Calculated properties

- LaZnSbO(101) surface [P4/nmm], outermost layer Sb, subsurface ZnO, from the bulk band edges: HSE06 hybrid DFT EA 3.84 eV
- Sr₂NbMoO₆ (strontium niobium molybdenum oxide) [C2/m], (111̄)-oriented surface, outermost layer O, subsurface NbMoO₂, from the bulk band edges: HSE06 hybrid DFT EA 2.41 eV
- red HgI₂(113) surface, outermost layer I, subsurface Hg, from the bulk band edges: HSE06 hybrid DFT EA 4.71 eV
- Y₆CrGe₂S₁₄(010) surface [P1], outermost layer S, subsurface S and Y, from the bulk band edges: HSE06 hybrid DFT EA 3.41 eV
- C14H18Cu2N2O14 [P-1], (01-1) surface, ending in H (out of HO) over HO, 2 H, 2 H, O (out of HO) and H, from the bulk band edges: r2SCAN+rVV10 EA 4.35 eV
- cubic K2SnBr6 [Fm-3m], (110) surface, ending in half a plane of Br over K2SnBr2, from the bulk band edges: HSE06 hybrid DFT EA 5.29 eV
- Sc-Rh-Zn compound ScRhZn₄ [F4̄3m], (110)-oriented surface, outermost layer ScRhZn₂, subsurface 2 Zn, from the bulk band edges: r2SCAN meta-GGA EA 3.24 eV
- C₁₃H₁₃AgN₄O₃S(1̄11) surface [P1̄], outermost layer H (out of C₂H), subsurface O (out of OH), half a layer of C₂H₂, H (out of OH), 2 C (out of C₂H) and H, from the bulk band edges: HSE06 hybrid DFT EA 3.10 eV
- SrAgP (strontium silver phosphide) [P6₃/mmc], (0001)-oriented surface, outermost layer half a layer of Sr, subsurface AgP, from the bulk band edges: r2SCAN meta-GGA (remark: The ionisation energy lies outside the usual range, so it may be wrong) EA 0.79 eV
- Sr₂SnVO₆ (strontium tin vanadium oxide) [P2₁/c], (001)-oriented surface, outermost layer 2 O, subsurface SnV, from the bulk band edges: r2SCAN+U EA 3.76 eV
- MgCd₃Te₄ (magnesium cadmium telluride) [Amm2], (010)-oriented surface, outermost layer MgCdTe₂, subsurface Cd₂Te₂, from the bulk band edges: HSE06 hybrid DFT EA 3.93 eV
- AgCu₂TaS₄ (silver copper tantalum sulfide) [P4̄2m], (100)-oriented surface, outermost layer half a layer of Cu, subsurface 2 S, from the bulk band edges: r2SCAN meta-GGA EA 2.78 eV
- RuAsTe(001) surface [P2₁/c], outermost layer Te, subsurface As, from the bulk band edges: r2SCAN meta-GGA EA 4.05 eV
- NaPr₂OsO₆ (sodium praseodymium osmium oxide) [P2₁/c], (001)-oriented surface, outermost layer half a layer of Pr, subsurface O, from the bulk band edges: HSE06 hybrid DFT (remark: 4f levels left out) EA 0.82 eV
- Na₃MgHP₂O₈(101) surface [P1̄], outermost layer half a layer of NaH, subsurface NaO, from the bulk band edges: r2SCAN meta-GGA EA 0.07 eV
- K2Sn(NH2)6 [R-3], (11-20) surface, ending in H over H, H, N, H, H, 2 N and H, from the bulk band edges: HSE06 hybrid DFT EA 1.55 eV